DFT results

We ran dielectric-dependent r2SCAN hybrid on r2SCAN geometries on Pb substituting for Si at the Lomer dislocation in Si in Fd-3m, No. 227 (Burgers vector 1/2⟨110⟩, line along ⟨110⟩, glide plane (001), core structure: 5/7 ring, one defect per 15.4 Å of line) (remark: the same calculation in r2SCAN missed its lab check; the crystal between the cell's cores is strongly sheared) and found that its defect–dislocation binding energy for q = 0, positive for attraction is 1.26 eV.